{"formula": "monoclinic rubidium silver gallium sulfide (Rb3Ag2GaS4)", "sg": "P2_1/c, no. 14", "case": "temperature: 300", "xc": "r2SCAN+rVV10", "lattice thermal conductivity in its best direction at 300 K by the Boltzmann equation in r2SCAN [W/(m K)]": 0.45, "mean lattice thermal conductivity with one isotope of each element at 300 K by the Boltzmann equation in r2SCAN [W/(m K)]": 0.41, "share of the heat-carrying phonons' scattering that is by four-phonon collisions at 300 K by the Boltzmann equation in r2SCAN [%]": 17.2, "free path beyond which half of the heat is carried at 300 K by the Boltzmann equation in r2SCAN [nm]": 10.9, "lattice thermal conductivity along a at 300 K by the Boltzmann equation in r2SCAN [W/(m K)]": 0.41, "lattice thermal conductivity along b at 300 K by the Boltzmann equation in r2SCAN [W/(m K)]": 0.45}